Calculated properties

With optB88-vdW, we obtain for WTi2Si2Ge4 [No. 5] (+1.6% uniaxial strain along [010]) an electronic DOS in a window of about ±0.2 eV centered on the Fermi energy of 0.312 states/eV per atom.
With GFN1-xTB (tight binding), we obtain for beta-tin Ge [No. 141] an electronic DOS in a window of about ±0.2 eV centered on the Fermi energy of 0.407 states/eV per atom, a mean Fermi speed of 12.69 10⁵ m/s and a total energy with respect to the diamond structure of 457.9 meV per atom.
Calculations on HgSnSeTe [No. 25] (+3% uniaxial strain along [010]) with LDA (VWN) yield an electronic DOS in a window of about ±0.2 eV centered on the Fermi energy of 0.224 states/eV per atom and a mean Fermi speed of 6.342 10⁵ m/s.
Calculations on SnIn [No. 166] with PBE yield an electronic DOS in a window of about ±0.2 eV centered on the Fermi energy of 0.472 states/eV per atom and a mean Fermi speed of 13.28 10⁵ m/s.